At the Boltzmann equation in PET-MAD, on a structure that the potential relaxed and DFT didn't level, NaCuO2 (sodium cuprate(III)) (space group Cmcm) (temperature: 300) shows a mean lattice thermal conductivity at 300 K by the Boltzmann equation in a learned potential of 8.94 W/(m K), a lattice thermal conductivity in its best direction at 300 K by the Boltzmann equation in a learned potential of 18.37 W/(m K), a lattice thermal conductivity in its worst direction at 300 K by the Boltzmann equation in a learned potential of 3.96 W/(m K), a ratio of the best direction's lattice thermal conductivity to the worst's at 300 K by the Boltzmann equation in a learned potential of 4.64, a mean lattice thermal conductivity with one isotope of each element at 300 K by the Boltzmann equation in a learned potential of 9.02 W/(m K) and a mean width of the phonons, as a share of their frequency, at 300 K by the Boltzmann equation in a learned potential of 2.37 %.
According to Boltzmann equation in PET-OMat, on a structure that the potential relaxed and DFT didn't, CuRhO2 (space group R-3m) (temperature: 300) has a mean lattice thermal conductivity at 300 K by the Boltzmann equation in a learned potential of 27.53 W/(m K), a lattice thermal conductivity in its best direction at 300 K by the Boltzmann equation in a learned potential of 28.06 W/(m K), a lattice thermal conductivity in its worst direction at 300 K by the Boltzmann equation in a learned potential of 26.46 W/(m K), a ratio of the best direction's lattice thermal conductivity to the worst's at 300 K by the Boltzmann equation in a learned potential of 1.06, a mean lattice thermal conductivity with one isotope of each element at 300 K by the Boltzmann equation in a learned potential of 27.86 W/(m K) and a mean width of the phonons, as a share of their frequency, at 300 K by the Boltzmann equation in a learned potential of 7.18 %.
At the Boltzmann equation in PET-MAD, on a structure that the potential relaxed and DFT didn't level, Lu2Y2HfGe2O12 (space group C2/m) (temperature: 300) shows a mean lattice thermal conductivity at 300 K by the Boltzmann equation in a learned potential of 10.57 W/(m K), a lattice thermal conductivity in its best direction at 300 K by the Boltzmann equation in a learned potential of 12.04 W/(m K), a lattice thermal conductivity in its worst direction at 300 K by the Boltzmann equation in a learned potential of 8.46 W/(m K), a ratio of the best direction's lattice thermal conductivity to the worst's at 300 K by the Boltzmann equation in a learned potential of 1.42, a mean lattice thermal conductivity with one isotope of each element at 300 K by the Boltzmann equation in a learned potential of 10.63 W/(m K) and a mean width of the phonons, as a share of their frequency, at 300 K by the Boltzmann equation in a learned potential of 1.44 %.
At the Boltzmann equation in PET-MAD, on a structure that the potential relaxed and DFT didn't level, ZnGa2GeN4 (space group I-42m) (temperature: 300) shows a mean lattice thermal conductivity at 300 K by the Boltzmann equation in a learned potential of 89.34 W/(m K), a lattice thermal conductivity in its best direction at 300 K by the Boltzmann equation in a learned potential of 89.51 W/(m K), a lattice thermal conductivity in its worst direction at 300 K by the Boltzmann equation in a learned potential of 89.25 W/(m K), a ratio of the best direction's lattice thermal conductivity to the worst's at 300 K by the Boltzmann equation in a learned potential of 1.00, a mean lattice thermal conductivity with one isotope of each element at 300 K by the Boltzmann equation in a learned potential of 99.72 W/(m K) and a mean width of the phonons, as a share of their frequency, at 300 K by the Boltzmann equation in a learned potential of 0.40 %.
At the Boltzmann equation in PET-MAD, on a structure that the potential relaxed and DFT didn't level, NbBO4 (space group I41/amd) (temperature: 300) shows a mean lattice thermal conductivity at 300 K by the Boltzmann equation in a learned potential of 35.06 W/(m K), a lattice thermal conductivity in its best direction at 300 K by the Boltzmann equation in a learned potential of 44.13 W/(m K), a lattice thermal conductivity in its worst direction at 300 K by the Boltzmann equation in a learned potential of 30.53 W/(m K), a ratio of the best direction's lattice thermal conductivity to the worst's at 300 K by the Boltzmann equation in a learned potential of 1.45, a mean lattice thermal conductivity with one isotope of each element at 300 K by the Boltzmann equation in a learned potential of 35.23 W/(m K) and a mean width of the phonons, as a share of their frequency, at 300 K by the Boltzmann equation in a learned potential of 0.70 %.
According to Boltzmann equation in PET-MAD, on a structure that the potential relaxed and DFT didn't, LiO (lithium peroxide) (space group P63/mmc) (temperature: 300) has a mean lattice thermal conductivity at 300 K by the Boltzmann equation in a learned potential of 7.50 W/(m K), a lattice thermal conductivity in its best direction at 300 K by the Boltzmann equation in a learned potential of 8.04 W/(m K), a lattice thermal conductivity in its worst direction at 300 K by the Boltzmann equation in a learned potential of 6.43 W/(m K), a ratio of the best direction's lattice thermal conductivity to the worst's at 300 K by the Boltzmann equation in a learned potential of 1.25, a mean lattice thermal conductivity with one isotope of each element at 300 K by the Boltzmann equation in a learned potential of 7.62 W/(m K) and a mean width of the phonons, as a share of their frequency, at 300 K by the Boltzmann equation in a learned potential of 3.80 %.
At the Boltzmann equation in PET-MAD, on a structure that the potential relaxed and DFT didn't level, ZnMoN2 (space group P63/mmc) (temperature: 300) shows a mean lattice thermal conductivity at 300 K by the Boltzmann equation in a learned potential of 21.09 W/(m K), a lattice thermal conductivity in its best direction at 300 K by the Boltzmann equation in a learned potential of 27.34 W/(m K), a lattice thermal conductivity in its worst direction at 300 K by the Boltzmann equation in a learned potential of 8.59 W/(m K), a ratio of the best direction's lattice thermal conductivity to the worst's at 300 K by the Boltzmann equation in a learned potential of 3.18, a mean lattice thermal conductivity with one isotope of each element at 300 K by the Boltzmann equation in a learned potential of 24.53 W/(m K) and a mean width of the phonons, as a share of their frequency, at 300 K by the Boltzmann equation in a learned potential of 0.85 %.
At the Boltzmann equation in PET-MAD, on a structure that the potential relaxed and DFT didn't level, Mg4B6O13 (space group I-43m) (temperature: 300) shows a mean lattice thermal conductivity at 300 K by the Boltzmann equation in a learned potential of 23.74 W/(m K), a lattice thermal conductivity in its best direction at 300 K by the Boltzmann equation in a learned potential of 23.74 W/(m K), a lattice thermal conductivity in its worst direction at 300 K by the Boltzmann equation in a learned potential of 23.74 W/(m K), a ratio of the best direction's lattice thermal conductivity to the worst's at 300 K by the Boltzmann equation in a learned potential of 1.00, a mean lattice thermal conductivity with one isotope of each element at 300 K by the Boltzmann equation in a learned potential of 24.18 W/(m K) and a mean width of the phonons, as a share of their frequency, at 300 K by the Boltzmann equation in a learned potential of 0.81 %.
According to Boltzmann equation in PET-MAD, on a structure that the potential relaxed and DFT didn't, RbNa2LiSc4Si8O24 (space group C2/m) (temperature: 300) has a mean lattice thermal conductivity at 300 K by the Boltzmann equation in a learned potential of 2.41 W/(m K), a lattice thermal conductivity in its best direction at 300 K by the Boltzmann equation in a learned potential of 3.61 W/(m K), a lattice thermal conductivity in its worst direction at 300 K by the Boltzmann equation in a learned potential of 1.42 W/(m K), a ratio of the best direction's lattice thermal conductivity to the worst's at 300 K by the Boltzmann equation in a learned potential of 2.54, a mean lattice thermal conductivity with one isotope of each element at 300 K by the Boltzmann equation in a learned potential of 2.42 W/(m K) and a mean width of the phonons, as a share of their frequency, at 300 K by the Boltzmann equation in a learned potential of 2.94 %.
Experimentally, HfO2 (phase not stated) has a thermal conductivity of 1.1 W/(m K) (298 K). At the Boltzmann equation in PET-MAD, on a structure that the potential relaxed and DFT didn't level, HfO2 (hafnium oxide) (space group P21/c) (temperature: 300, grain: 20) shows a mean lattice thermal conductivity at 300 K by the Boltzmann equation in a learned potential of 12.34 W/(m K), a lattice thermal conductivity in its best direction at 300 K by the Boltzmann equation in a learned potential of 13.21 W/(m K), a lattice thermal conductivity in its worst direction at 300 K by the Boltzmann equation in a learned potential of 10.67 W/(m K), a ratio of the best direction's lattice thermal conductivity to the worst's at 300 K by the Boltzmann equation in a learned potential of 1.24, a mean lattice thermal conductivity with one isotope of each element at 300 K by the Boltzmann equation in a learned potential of 12.39 W/(m K) and a mean width of the phonons, as a share of their frequency, at 300 K by the Boltzmann equation in a learned potential of 1.40 %.
At the Boltzmann equation in PET-MAD, on a structure that the potential relaxed and DFT didn't level, Cs2BeSnTe4 (space group C2/c) (temperature: 300) shows a mean lattice thermal conductivity at 300 K by the Boltzmann equation in a learned potential of 0.35 W/(m K), a lattice thermal conductivity in its best direction at 300 K by the Boltzmann equation in a learned potential of 0.44 W/(m K), a lattice thermal conductivity in its worst direction at 300 K by the Boltzmann equation in a learned potential of 0.22 W/(m K), a ratio of the best direction's lattice thermal conductivity to the worst's at 300 K by the Boltzmann equation in a learned potential of 2.01, a mean lattice thermal conductivity with one isotope of each element at 300 K by the Boltzmann equation in a learned potential of 0.35 W/(m K) and a mean width of the phonons, as a share of their frequency, at 300 K by the Boltzmann equation in a learned potential of 3.41 %.
At the Boltzmann equation in PET-MAD, on a structure that the potential relaxed and DFT didn't level, RbAlGe2O6 (space group I41/a) (temperature: 300) shows a mean lattice thermal conductivity at 300 K by the Boltzmann equation in a learned potential of 0.95 W/(m K), a lattice thermal conductivity in its best direction at 300 K by the Boltzmann equation in a learned potential of 1.01 W/(m K), a lattice thermal conductivity in its worst direction at 300 K by the Boltzmann equation in a learned potential of 0.92 W/(m K), a ratio of the best direction's lattice thermal conductivity to the worst's at 300 K by the Boltzmann equation in a learned potential of 1.10, a mean lattice thermal conductivity with one isotope of each element at 300 K by the Boltzmann equation in a learned potential of 0.95 W/(m K) and a mean width of the phonons, as a share of their frequency, at 300 K by the Boltzmann equation in a learned potential of 4.91 %.
At the Boltzmann equation in PET-MAD, on a structure that the potential relaxed and DFT didn't level, RbAgIn2Se4 (space group R-3m) (temperature: 300) shows a mean lattice thermal conductivity at 300 K by the Boltzmann equation in a learned potential of 0.83 W/(m K), a lattice thermal conductivity in its best direction at 300 K by the Boltzmann equation in a learned potential of 0.97 W/(m K), a lattice thermal conductivity in its worst direction at 300 K by the Boltzmann equation in a learned potential of 0.56 W/(m K), a ratio of the best direction's lattice thermal conductivity to the worst's at 300 K by the Boltzmann equation in a learned potential of 1.72, a mean lattice thermal conductivity with one isotope of each element at 300 K by the Boltzmann equation in a learned potential of 0.83 W/(m K) and a mean width of the phonons, as a share of their frequency, at 300 K by the Boltzmann equation in a learned potential of 7.49 %.
According to Boltzmann equation in PET-MAD, on a structure that the potential relaxed and DFT didn't, RbGeB3 (space group R-3m) (temperature: 300) has a mean lattice thermal conductivity at 300 K by the Boltzmann equation in a learned potential of 11.26 W/(m K), a lattice thermal conductivity in its best direction at 300 K by the Boltzmann equation in a learned potential of 14.65 W/(m K), a lattice thermal conductivity in its worst direction at 300 K by the Boltzmann equation in a learned potential of 4.48 W/(m K), a ratio of the best direction's lattice thermal conductivity to the worst's at 300 K by the Boltzmann equation in a learned potential of 3.27, a mean lattice thermal conductivity with one isotope of each element at 300 K by the Boltzmann equation in a learned potential of 12.23 W/(m K) and a mean width of the phonons, as a share of their frequency, at 300 K by the Boltzmann equation in a learned potential of 0.62 %.
According to Boltzmann equation in PET-MAD, on a structure that the potential relaxed and DFT didn't, Cs2Ga2TaVO9 (space group P21/m) (temperature: 300) has a mean lattice thermal conductivity at 300 K by the Boltzmann equation in a learned potential of 1.18 W/(m K), a lattice thermal conductivity in its best direction at 300 K by the Boltzmann equation in a learned potential of 1.34 W/(m K), a lattice thermal conductivity in its worst direction at 300 K by the Boltzmann equation in a learned potential of 1.05 W/(m K), a ratio of the best direction's lattice thermal conductivity to the worst's at 300 K by the Boltzmann equation in a learned potential of 1.27, a mean lattice thermal conductivity with one isotope of each element at 300 K by the Boltzmann equation in a learned potential of 1.18 W/(m K) and a mean width of the phonons, as a share of their frequency, at 300 K by the Boltzmann equation in a learned potential of 3.88 %.
According to Boltzmann equation in PET-MAD, on a structure that the potential relaxed and DFT didn't, Ru2TiSn (space group Fm-3m) (temperature: 300) has a mean lattice thermal conductivity at 300 K by the Boltzmann equation in a learned potential of 24.65 W/(m K), a lattice thermal conductivity in its best direction at 300 K by the Boltzmann equation in a learned potential of 24.65 W/(m K), a lattice thermal conductivity in its worst direction at 300 K by the Boltzmann equation in a learned potential of 24.65 W/(m K), a ratio of the best direction's lattice thermal conductivity to the worst's at 300 K by the Boltzmann equation in a learned potential of 1.00, a mean lattice thermal conductivity with one isotope of each element at 300 K by the Boltzmann equation in a learned potential of 31.41 W/(m K) and a mean width of the phonons, as a share of their frequency, at 300 K by the Boltzmann equation in a learned potential of 0.24 %.
At the Boltzmann equation in PET-MAD, on a structure that the potential relaxed and DFT didn't level, BeZn8As6 (space group Cmm2) (temperature: 300) shows a mean lattice thermal conductivity at 300 K by the Boltzmann equation in a learned potential of 1.22 W/(m K), a mean lattice thermal conductivity with one isotope of each element at 300 K by the Boltzmann equation in a learned potential of 1.23 W/(m K), a mean width of the phonons, as a share of their frequency, at 300 K by the Boltzmann equation in a learned potential of 6.44 %, a share of the lattice thermal conductivity that is tunnelling between modes at 300 K by the Boltzmann equation in a learned potential of 29.07 %, a share of the heat-carrying phonons' scattering that is by four-phonon collisions at 300 K by the Boltzmann equation in a learned potential of 9.9 % and a free path beyond which half of the heat is carried at 300 K by the Boltzmann equation in a learned potential of 15.9 nm.
At the Boltzmann equation in PET-MAD, on a structure that the potential relaxed and DFT didn't level, Li2HgGeTe4 (space group I-42m) (temperature: 300) shows a mean lattice thermal conductivity at 300 K by the Boltzmann equation in a learned potential of 2.23 W/(m K), a lattice thermal conductivity in its best direction at 300 K by the Boltzmann equation in a learned potential of 2.43 W/(m K), a lattice thermal conductivity in its worst direction at 300 K by the Boltzmann equation in a learned potential of 1.82 W/(m K), a ratio of the best direction's lattice thermal conductivity to the worst's at 300 K by the Boltzmann equation in a learned potential of 1.34, a mean lattice thermal conductivity with one isotope of each element at 300 K by the Boltzmann equation in a learned potential of 2.26 W/(m K) and a mean width of the phonons, as a share of their frequency, at 300 K by the Boltzmann equation in a learned potential of 2.21 %.
According to Boltzmann equation in PET-OMat, on a structure that the potential relaxed and DFT didn't, BaSrMnUO6 (space group Pc) (temperature: 300) has a mean lattice thermal conductivity at 300 K by the Boltzmann equation in a learned potential of 1.92 W/(m K), a lattice thermal conductivity in its best direction at 300 K by the Boltzmann equation in a learned potential of 2.05 W/(m K), a lattice thermal conductivity in its worst direction at 300 K by the Boltzmann equation in a learned potential of 1.82 W/(m K), a ratio of the best direction's lattice thermal conductivity to the worst's at 300 K by the Boltzmann equation in a learned potential of 1.13, a mean lattice thermal conductivity with one isotope of each element at 300 K by the Boltzmann equation in a learned potential of 1.92 W/(m K) and a mean width of the phonons, as a share of their frequency, at 300 K by the Boltzmann equation in a learned potential of 4.64 %.
At the Boltzmann equation in PET-MAD, on a structure that the potential relaxed and DFT didn't level, Zn2ZrMo4N8 (space group P2/m) (temperature: 300) (remark: without scattering by electrons; metallic, and in good metals electrons carry most of the heat; the lattice part leaves out scattering by electrons, so may be too high) shows a mean lattice thermal conductivity at 300 K by the Boltzmann equation in a learned potential of 14.87 W/(m K), a lattice thermal conductivity in its best direction at 300 K by the Boltzmann equation in a learned potential of 24.99 W/(m K), a lattice thermal conductivity in its worst direction at 300 K by the Boltzmann equation in a learned potential of 4.91 W/(m K), a ratio of the best direction's lattice thermal conductivity to the worst's at 300 K by the Boltzmann equation in a learned potential of 5.09, a mean lattice thermal conductivity with one isotope of each element at 300 K by the Boltzmann equation in a learned potential of 17.32 W/(m K) and a lattice thermal conductivity along a at 300 K by the Boltzmann equation in a learned potential of 14.70 W/(m K).
At the Boltzmann equation in PET-MAD, on a structure that the potential relaxed and DFT didn't level, AgGa2Si2As5 (space group C2) (temperature: 300, grain: 50) shows a mean lattice thermal conductivity at 300 K by the Boltzmann equation in a learned potential of 6.24 W/(m K), a lattice thermal conductivity in its best direction at 300 K by the Boltzmann equation in a learned potential of 6.70 W/(m K), a lattice thermal conductivity in its worst direction at 300 K by the Boltzmann equation in a learned potential of 5.84 W/(m K), a ratio of the best direction's lattice thermal conductivity to the worst's at 300 K by the Boltzmann equation in a learned potential of 1.15, a mean lattice thermal conductivity with one isotope of each element at 300 K by the Boltzmann equation in a learned potential of 6.28 W/(m K) and a mean width of the phonons, as a share of their frequency, at 300 K by the Boltzmann equation in a learned potential of 0.94 %.
At the Boltzmann equation in PET-MAD, on a structure that the potential relaxed and DFT didn't level, CuPdO2 (space group Pmmm) (temperature: 300) shows a mean lattice thermal conductivity at 300 K by the Boltzmann equation in a learned potential of 41.26 W/(m K), a lattice thermal conductivity in its best direction at 300 K by the Boltzmann equation in a learned potential of 57.89 W/(m K), a lattice thermal conductivity in its worst direction at 300 K by the Boltzmann equation in a learned potential of 31.26 W/(m K), a ratio of the best direction's lattice thermal conductivity to the worst's at 300 K by the Boltzmann equation in a learned potential of 1.85, a mean lattice thermal conductivity with one isotope of each element at 300 K by the Boltzmann equation in a learned potential of 43.80 W/(m K) and a mean width of the phonons, as a share of their frequency, at 300 K by the Boltzmann equation in a learned potential of 0.85 %.
At the Boltzmann equation in PET-MAD, on a structure that the potential relaxed and DFT didn't level, langasite-type La3Ga5HfO14 (temperature: 300) shows a mean lattice thermal conductivity at 300 K by the Boltzmann equation in a learned potential of 1.51 W/(m K), a lattice thermal conductivity in its best direction at 300 K by the Boltzmann equation in a learned potential of 2.00 W/(m K), a lattice thermal conductivity in its worst direction at 300 K by the Boltzmann equation in a learned potential of 1.26 W/(m K), a ratio of the best direction's lattice thermal conductivity to the worst's at 300 K by the Boltzmann equation in a learned potential of 1.59, a mean lattice thermal conductivity with one isotope of each element at 300 K by the Boltzmann equation in a learned potential of 1.52 W/(m K) and a mean width of the phonons, as a share of their frequency, at 300 K by the Boltzmann equation in a learned potential of 3.09 %.
According to Boltzmann equation in PET-MAD, on a structure that the potential relaxed and DFT didn't, AgCuIn2Te4 (space group I-4) (temperature: 300) has a mean lattice thermal conductivity at 300 K by the Boltzmann equation in a learned potential of 3.22 W/(m K), a lattice thermal conductivity in its best direction at 300 K by the Boltzmann equation in a learned potential of 3.25 W/(m K), a lattice thermal conductivity in its worst direction at 300 K by the Boltzmann equation in a learned potential of 3.16 W/(m K), a ratio of the best direction's lattice thermal conductivity to the worst's at 300 K by the Boltzmann equation in a learned potential of 1.03, a mean lattice thermal conductivity with one isotope of each element at 300 K by the Boltzmann equation in a learned potential of 3.24 W/(m K) and a mean width of the phonons, as a share of their frequency, at 300 K by the Boltzmann equation in a learned potential of 2.19 %.
According to Boltzmann equation in PET-OMat, on a structure that the potential relaxed and DFT didn't, NiGeO3 (space group P21/c) (temperature: 300) has a mean lattice thermal conductivity at 300 K by the Boltzmann equation in a learned potential of 6.48 W/(m K), a lattice thermal conductivity in its best direction at 300 K by the Boltzmann equation in a learned potential of 8.30 W/(m K), a lattice thermal conductivity in its worst direction at 300 K by the Boltzmann equation in a learned potential of 5.22 W/(m K), a ratio of the best direction's lattice thermal conductivity to the worst's at 300 K by the Boltzmann equation in a learned potential of 1.59, a mean lattice thermal conductivity with one isotope of each element at 300 K by the Boltzmann equation in a learned potential of 6.55 W/(m K) and a mean width of the phonons, as a share of their frequency, at 300 K by the Boltzmann equation in a learned potential of 1.63 %.
According to Boltzmann equation in PET-MAD, on a structure that the potential relaxed and DFT didn't, Be2BPN4 (space group I-4) (temperature: 300) has a mean lattice thermal conductivity at 300 K by the Boltzmann equation in a learned potential of 259.31 W/(m K), a lattice thermal conductivity in its best direction at 300 K by the Boltzmann equation in a learned potential of 263.94 W/(m K), a lattice thermal conductivity in its worst direction at 300 K by the Boltzmann equation in a learned potential of 256.99 W/(m K), a ratio of the best direction's lattice thermal conductivity to the worst's at 300 K by the Boltzmann equation in a learned potential of 1.03, a mean lattice thermal conductivity with one isotope of each element at 300 K by the Boltzmann equation in a learned potential of 270.10 W/(m K) and a mean width of the phonons, as a share of their frequency, at 300 K by the Boltzmann equation in a learned potential of 0.11 %.
According to Boltzmann equation in PET-MAD, on a structure that the potential relaxed and DFT didn't, Be7SiN6 (space group Pmm2) (temperature: 300) has a mean lattice thermal conductivity at 300 K by the Boltzmann equation in a learned potential of 41.40 W/(m K), a lattice thermal conductivity in its best direction at 300 K by the Boltzmann equation in a learned potential of 61.76 W/(m K), a lattice thermal conductivity in its worst direction at 300 K by the Boltzmann equation in a learned potential of 28.57 W/(m K), a ratio of the best direction's lattice thermal conductivity to the worst's at 300 K by the Boltzmann equation in a learned potential of 2.16, a mean lattice thermal conductivity with one isotope of each element at 300 K by the Boltzmann equation in a learned potential of 41.61 W/(m K) and a mean width of the phonons, as a share of their frequency, at 300 K by the Boltzmann equation in a learned potential of 0.75 %.
According to Boltzmann equation in PET-MAD, on a structure that the potential relaxed and DFT didn't, BiNb3SbTe5 (space group Fmm2) (temperature: 300) has a mean lattice thermal conductivity at 300 K by the Boltzmann equation in a learned potential of 6.60 W/(m K), a lattice thermal conductivity in its best direction at 300 K by the Boltzmann equation in a learned potential of 6.88 W/(m K), a lattice thermal conductivity in its worst direction at 300 K by the Boltzmann equation in a learned potential of 6.25 W/(m K), a ratio of the best direction's lattice thermal conductivity to the worst's at 300 K by the Boltzmann equation in a learned potential of 1.10, a mean lattice thermal conductivity with one isotope of each element at 300 K by the Boltzmann equation in a learned potential of 6.68 W/(m K) and a mean width of the phonons, as a share of their frequency, at 300 K by the Boltzmann equation in a learned potential of 0.57 %.
At the Boltzmann equation in PET-MAD, on a structure that the potential relaxed and DFT didn't level, Hf3Co2CuSn2Sb (space group Imm2) (temperature: 300) shows a mean lattice thermal conductivity at 300 K by the Boltzmann equation in a learned potential of 9.87 W/(m K), a lattice thermal conductivity in its best direction at 300 K by the Boltzmann equation in a learned potential of 10.56 W/(m K), a lattice thermal conductivity in its worst direction at 300 K by the Boltzmann equation in a learned potential of 8.80 W/(m K), a ratio of the best direction's lattice thermal conductivity to the worst's at 300 K by the Boltzmann equation in a learned potential of 1.20, a mean lattice thermal conductivity with one isotope of each element at 300 K by the Boltzmann equation in a learned potential of 9.99 W/(m K) and a mean width of the phonons, as a share of their frequency, at 300 K by the Boltzmann equation in a learned potential of 0.66 %.
At the Boltzmann equation in PET-MAD, on a structure that the potential relaxed and DFT didn't level, Ag2MgSnSe4 (space group I-4) (temperature: 300) shows a mean lattice thermal conductivity at 300 K by the Boltzmann equation in a learned potential of 0.53 W/(m K), a lattice thermal conductivity in its best direction at 300 K by the Boltzmann equation in a learned potential of 0.56 W/(m K), a lattice thermal conductivity in its worst direction at 300 K by the Boltzmann equation in a learned potential of 0.46 W/(m K), a ratio of the best direction's lattice thermal conductivity to the worst's at 300 K by the Boltzmann equation in a learned potential of 1.22, a mean lattice thermal conductivity with one isotope of each element at 300 K by the Boltzmann equation in a learned potential of 0.54 W/(m K) and a mean width of the phonons, as a share of their frequency, at 300 K by the Boltzmann equation in a learned potential of 7.42 %.
According to Boltzmann equation in PET-MAD, on a structure that the potential relaxed and DFT didn't, HfPt2Be8 (space group R3m) (temperature: 300) has a mean lattice thermal conductivity at 300 K by the Boltzmann equation in a learned potential of 5.30 W/(m K), a lattice thermal conductivity in its best direction at 300 K by the Boltzmann equation in a learned potential of 5.47 W/(m K), a lattice thermal conductivity in its worst direction at 300 K by the Boltzmann equation in a learned potential of 4.95 W/(m K), a ratio of the best direction's lattice thermal conductivity to the worst's at 300 K by the Boltzmann equation in a learned potential of 1.10, a mean lattice thermal conductivity with one isotope of each element at 300 K by the Boltzmann equation in a learned potential of 5.31 W/(m K) and a mean width of the phonons, as a share of their frequency, at 300 K by the Boltzmann equation in a learned potential of 2.02 %.
According to Boltzmann equation in PET-MAD, on a structure that the potential relaxed and DFT didn't, ZnPd3O6 (space group Cmmm) (temperature: 300) has a mean lattice thermal conductivity at 300 K by the Boltzmann equation in a learned potential of 11.73 W/(m K), a lattice thermal conductivity in its best direction at 300 K by the Boltzmann equation in a learned potential of 15.72 W/(m K), a lattice thermal conductivity in its worst direction at 300 K by the Boltzmann equation in a learned potential of 8.42 W/(m K), a ratio of the best direction's lattice thermal conductivity to the worst's at 300 K by the Boltzmann equation in a learned potential of 1.87, a mean lattice thermal conductivity with one isotope of each element at 300 K by the Boltzmann equation in a learned potential of 12.06 W/(m K) and a mean width of the phonons, as a share of their frequency, at 300 K by the Boltzmann equation in a learned potential of 1.77 %.